Calculated properties

At the r²SCAN level, rhombohedral Na<sub>2</sub>O<sub>11</sub>Sb<sub>4</sub> [No. 167] shows a volume per atom of 11.8 Å^3/atom.

According to r²SCAN+rVV10, rhombohedral Bi<sub>2</sub>Ge<sub>3</sub>Se<sub>6</sub> [No. 160] has a calculated energy gap of 0.00 eV.

According to HSE06, orthorhombic Cd<sub>2</sub>O<sub>3</sub>Zn [No. 36] has a net magnetic moment μ of 0.00 μB/atom.

According to r²SCAN+rVV10, tetragonal KRu<sub>2</sub>Sb<sub>2</sub> [No. 139] has a modulus of rigidity (G) of 28 GPa and a Young's modulus of 71 GPa.